DFT results

According to PBEsol, B$_3$PAsSb in P3m1 has a directionally averaged hole effective mass (harmonic mean) of 0.267 m0, a polycrystalline shear modulus in the Voigt-Reuss-Hill approximation of 114.3 GPa, a Young's modulus (Voigt–Reuss–Hill average) of 266.4 GPa, an elastic tensor component C$_{11}$ of 292.4 GPa and an elastic tensor component C$_{12}$ of 55.67 GPa.